First-principles data

According to r²SCAN+rVV10, an MFM capacitor at V = 0 (film: Pca21 Hf0.5Zr0.5O2 (001), both electrodes: W (110)) (t = 8 cation planes, ordered alloy, bcc W lattice-matched to the film by strain, abrupt single-domain model, P counted from cubic fluorite and pointing bottom to top, interstitial O between planes 2 and 3 (cation planes, from the bottom), one per 79 Å² of interface, uncharged cell) (remark: not checked against measurements; the added atom left the layer that it was put in) has a distance from the added O to the nearest Zr after relaxation of 2.07 angstrom, a distance from the added O to the nearest O (after relaxation) of 2.25 Å and a distance from the added O to the nearest Hf after relaxation of 2.04 angstrom.